Simulation summary

[rev-vdW-DF2] surface step NH3* + O* → NH2* + OH* on the (321) face of molybdenum (remark: not checked against measurements): ΔEr (each adsorbed species calculated separately) = -0.52 eV
[rev-vdW-DF2//r2SCAN+rVV10] clean Ru(0001), reaction HfCp(NMe2)3 → C11H22HfN3* + H* (by C-H scission; HfCp(NMe2)3 = (cyclopentadienyl)tris(dimethylamido)hafnium), supercell area of 1.01 nm² (remark: not checked against measurements): energy of the adsorbed products relative to the separated reactants = -3.27 eV
[rev-vdW-DF2] CCO* dissociation into CO* and C* on W(110) (remark: not checked against measurements): ΔEr (each adsorbed species calculated separately) = -0.27 eV
[PBE0-D3(BJ) on r2SCAN+rVV10 geometries] densified a-SiO2, reaction Si-O + HF → Si-F + H-O of one molecule with one Si-O bond, for one 1.65 Å Si–O bond chosen for its low-energy transition state, attacked Si coordinated by 4 O, leaving O by 2 Si, Si–O–Si angle 124° (remark: the same calculation in r2SCAN+rVV10 missed its lab check on reaction energies; the glass is a bond-switching model): energy of the product minus that of the free molecule plus the empty glass = -0.88 eV
[rev-vdW-DF2] elementary step C2H2* + * → CHC* + H* on Ir(211) (remark: not checked against measurements): ΔEr (each adsorbed species calculated separately) = -0.36 eV
[r2SCAN+rVV10//rev-vdW-DF2] SiCl3CH3* → SiCl2CH3* + Cl* on the Si-terminated TaSi2(10-12) surface (remark: not checked against measurements): ΔEr (each adsorbed species calculated separately) = -0.83 eV
[RPBE//rev-vdW-DF2] reaction Al(CH3CH(CH2)CH3)3* + Ni(tmeda)Cl2* → Al(CH3CH(CH2)CH3)3Cl* + Ni(tmeda)Cl* on Al/Ni-terminated NiAl(110), tmeda: tetramethylethylenediamine (remark: this method puts whole depositions too far uphill): ΔEr (each adsorbed species calculated separately) = -0.63 eV
[RPBE//r2SCAN+rVV10] otherwise clean Si(001)-2×1, reaction SiH3* → SiH2* + H* (decomposition of an adsorbed fragment; the group's H moves to a surface Si atom that is three or more bonds from its site, and its Si atom bonds to a surface Si atom that is two bonds from its site) at the two atoms of one dimer (Si-SiH3 and Si-H), 2.36 nm² cell (remark: not checked against measurements; a bare dimer is flat rather than buckled in some state): ΔE_rxn = -0.26 eV, ΔE_rxn, product at the best site found = -0.67 eV
[RPBE//rev-vdW-DF2] reaction cyclo[C(CF3)CHC(CF3)OSiO]* → SiOC(CF3)(CHC(CF3)(O))* on Rh(211) (remark: not checked against measurements): ΔEr (each adsorbed species calculated separately) = 0.12 eV
[HSE06-D3(BJ)//r2SCAN+rVV10] aminated (001) monoclinic HfO2 covered by 3.8 bridging NH2 and 3.8 bridging OH per square nanometre, etch step HF(g) → F (on 1 Hf) + H (on 1 O) (HF splitting its H-F bond, starting over Hf and O), cell area 1.06 nm² (remark: not checked against measurements; the surface is metastable, as it has a lower form): E(product) − E(separated reactants) = -1.20 eV, reaction energy ΔE for the same dissociation step (most stable product found relative to the isolated reactants, possibly bonded differently than in the equation) = -1.39 eV
[RPBE//rev-vdW-DF2] CH4* dissociation into CH3* and H* on the Si-terminated C49-TiSi2(021) surface (a < c < b) (remark: not checked against measurements): ΔEr (each adsorbed species calculated separately) = -0.12 eV
[r2SCAN+rVV10//rev-vdW-DF2] Mo(NH2)(CO)4* dissociation to Mo(NH2)(CO)3* + CO* on β-Mo2N(001) (Mo/N termination) (remark: this method puts whole depositions too far uphill): ΔEr (each adsorbed species calculated separately) = -0.29 eV
[PBE0-D3(BJ) on r2SCAN+rVV10 geometries] Si28B6P4O75 model of BPSG with three B and two P for every 14 Si, reaction B-O + HF → B-F + H-O of one molecule with one B-O bond, for one 1.35 Å B–O bond chosen for a low-energy transition state, attacked B bonded to 3 O, leaving O bonded to 1 B and 1 Si with a bond angle of 155° (remark: the same calculation in r2SCAN+rVV10 missed its lab check on reaction energies; the glass is a bond-switching model; other bonds change too; the molecule splits at another bond first): energy of the product minus that of the free molecule plus the empty glass = -0.75 eV
[HSE06-D3(BJ)//r2SCAN+rVV10] wurtzite-structure (B4) CoO(0001) with 5.7 bridging OH per nm², standing in for the native oxide of cobalt, reaction Ru(EtCp)2 → C14H17Ru* + H* (by C-H scission; Ru(EtCp)2 = bis(ethylcyclopentadienyl)ruthenium) at a full inhibitor layer of acetic acid (bound by AcOH + OH* → C2H3O2* + H2O; 5.7 per nm²), supercell area of 1.40 nm² (remark: not checked against measurements): energy of the adsorbed products relative to the separated reactants = 2.12 eV
[RPBE//rev-vdW-DF2] reaction Mo(C6H6)2* → Mo(cyclo[CCHCHCHCHCH])(C6H6)* + H* on Si-terminated tetragonal MoSi2(112) (remark: this method puts whole depositions too far uphill): ΔEr (each adsorbed species calculated separately) = -1.79 eV
[rev-vdW-DF2] surface reaction COH_ads → OH_ads + C_ads at the Ni/Si-terminated (111) surface of NiSi (remark: not checked against measurements; the surface itself rearranges): ΔEr (each adsorbed species calculated separately) = -1.45 eV
[HSE06-D3(BJ)//r2SCAN+rVV10] 2×1-reconstructed Si(001), otherwise H-terminated, reaction AsH2* + H* → AsH* + H2(g) (elimination from an adsorbed fragment; the group's H leaves with the other site's H) at the two atoms of one dimer (Ge-AsH2 and Ge-H), surface supercell of 2.36 nm² (remark: not checked against measurements; the path's product lies well above the lowest): surface reaction energy excluding product desorption = 1.79 eV
[RPBE//rev-vdW-DF2] the reaction N2H4* + Cl* → NH2NH* + HCl* on Cu(111) (remark: not checked against measurements): ΔEr (each adsorbed species calculated separately) = 1.18 eV
[HSE06-D3(BJ)//r2SCAN+rVV10] amorphous Al2O3 with 7.2 OH/nm², reaction O-H* + MoOCl4 → O-MoOCl3* + HCl at a full inhibitor layer of aniline (bound by aniline + OH* → C6H6N* + H2O; 4.5 per nm²), supercell area of 1.11 nm² (remark: not checked against measurements; one patch of a glass that a learned potential made; the slab has a lower form): E(separated products) − E(separated reactants) = 1.65 eV
[rev-vdW-DF2//r2SCAN+rVV10] β-Si3N4(0001) with 6.0 Si-H and 6.0 NH per nm², reaction Si-H* + SiMe3(NMe2) → Si-SiMe3* + HNMe2 (SiMe3(NMe2) = (dimethylamino)trimethylsilane), 1.50 nm² cell (remark: not checked against measurements): energy of the adsorbed products relative to the separated reactants = 0.11 eV, E(separated products) − E(separated reactants) = 0.52 eV, energy cost of desorbing the volatile by-product = 0.41 eV
[rev-vdW-DF2//r2SCAN+rVV10] hydroxylated monoclinic ZrO2(-111), with 4.5 bridging OH per nm², reaction C6H11O* + H2O → C6H12O + OH* at a full inhibitor layer of 3-hexyne (bound by hexyne + H* → C6H11*; 3.0 per nm²), 1.33 nm² cell (remark: r2SCAN+rVV10 missed its lab check on layers' densities and losses): energy of the adsorbed products relative to the separated reactants = -0.23 eV, E(separated products) − E(separated reactants) = 0.60 eV, overall reaction energy, separated reactants to separated products (annealed surface) = 0.42 eV, energy cost of desorbing the volatile by-product = 0.83 eV
[optB88-vdW//rev-vdW-DF2] ligand dissociation step Al(CH3CH(CH2)CH3)2L* → Al(CH3CH(CH2)CH3)L* + CH3CH(CH2)CH3* (L = N,N'-dimethylacetamidinate) on Al/Co-terminated CoAl(110), Me-amd: N,N'-dimethylacetamidinate (remark: this method puts whole depositions too far uphill; the program warned about an electronic state): ΔEr (each adsorbed species calculated separately) = -0.40 eV
[r2SCAN+rVV10] otherwise clean Si(001)-(2×1) with one subsurface C atom directly below the reaction site, reaction Cl* + H* → HCl(g) (recombinative desorption) at neighbouring atoms of two dimers in one row (Si-Cl and Si-H), surface supercell of 2.36 nm² (remark: not checked against measurements; a bare dimer is flat rather than buckled in some state; a state with two lone dangling bonds may have a lower, spin-polarized form): reaction energy with products at infinite separation = 3.15 eV, surface reaction energy excluding product desorption = 2.85 eV, energy needed to release the adsorbed product into the gas phase = 0.30 eV
[r2SCAN+rVV10//rev-vdW-DF2] the reaction Al(CH3CH(CH2)CH3)(EtCp)* → Al(CH3CH(CH2)CH3)* + (EtCp)* on Al/Ir-terminated IrAl(110) (remark: this method puts whole depositions too far uphill): ΔEr (each adsorbed species calculated separately) = 0.12 eV